Computed values

Formula & System & Method & Remark & Shortest Cl(adsorbate)-La(surface) bond length [angstrom] & Shortest Ti(adsorbate)-F(surface) bond length [angstrom] & Maximum change in Ti–Cl bond length upon adsorption [angstrom] \\
\hline
TiCl4 adsorbed on fluorinated hexagonal La2O3(0001), with 15.0 F per nm² & non-dissociative adsorption, θ = 0.83 nm⁻² & r²SCAN+rVV10 & one of several forms of this termination; the surface is metastable, as it has a lower form & 3.07 & 2.10 & 0.065 \\